r²SCAN+D4 gives InGaZnO4 (space group R3m) (-3% biaxial strain in the (11-20) plane) a conduction-band effective mass of 0.23 m₀. In the lab, unstrained InGaZnO4 (amorphous) shows an electron mass of 0.34 m_e.
vdW-DF3-opt1 gives V2MoZrN4 (space group P-6m2) an average DOS within approximately ±0.2 eV of the Fermi level of 0.599 states/eV per atom.
DFT-PBEsol gives CoOF (space group P4_12_12) (two-up, two-down spin sequence) an average DOS within approximately ±0.4 eV of the Fermi level of 0.714 states/eV per atom, a largest local magnetic moment (spin contribution) of 1.677 μB and an energy relative to the state initialized with parallel spins of -34.20 meV per Co atom.
PET-OMat-S (machine-learned potential) gives VFe3 (space group Pm-3n) a longitudinal sound velocity v_l (polycrystalline) of 6.355 km s⁻¹, a v_t (polycrystal) of 3.365 km s⁻¹ and a Debye temperature Θ_D from the average sound velocity of 490.4 K.
r²SCAN+SOC gives HfTiNbGe (space group P4mm) an average DOS within approximately ±0.2 eV of the Fermi level of 0.713 states/eV per atom and a mean Fermi speed of 3.415 10⁵ m/s.
SevenNet-0 (machine-learned potential) predicts that RbBiSTe (space group R3m) has a volume per atom of 34.7 Å^3/atom.
DFT-PBEsol gives W2Mo2CrN5 (space group P3m1) a volume per atom of 9.6 Å^3/atom.
DFT-r2SCAN predicts that Nb3Mn (space group P4/nmm) (remark: not the ground state) has an average DOS within approximately ±0.2 eV of the Fermi level of 1.193 states/eV per atom, a spin polarization around the Fermi energy of -9.40 % and a largest local magnetic moment (spin contribution) of 3.609 μB.
DFT-r2SCAN gives YCrRh6 (space group P4/mmm) a bulk modulus K of 213 GPa.
DFT-r2SCAN predicts that Y2CoCuO6 (space group R-3) has a magnetic moment of 0.07 μB per atom.
PBEsol+SOC gives VCo2 (space group Immm) (with the lattice vectors of VPt2) (remark: doubtful) an average DOS within approximately ±0.2 eV of the Fermi level of 1.712 states/eV per atom, a largest local magnetic moment (spin contribution) of 1.427 μB and a largest absolute orbital contribution to an atom's magnetic moment of 0.092 μB.
HSE06+D3 predicts that H2GaCl5 (space group P1) (remark: doubtful) has an orientationally averaged effective hole mass (harmonic average) of 5.163 m₀.
rev-vdW-DF2 gives rhombohedral LaAlO3 (space group R-3c) a calculated E_g^dir of 4.065 eV. Experiment gives it a band gap of 5.6 eV (perovskite).
G0W0+BSE predicts that LaAlSe2 (space group Cm) (under 1.5 GPa pressure) has a median of the energy distribution of optical transitions of 3.505 eV.
r²SCAN+rVV10 gives Ba3ZrTi2O9 (space group Amm2) a calculated E_gap of 2.48 eV.
MS1 gives Ga2AlB2As5 (space group P1) (remark: doubtful: it includes the strain energy of another functional's geometry) an E_rel (reference: Cm ordering, 42% unlike pairs) of -2.255 meV atom⁻¹.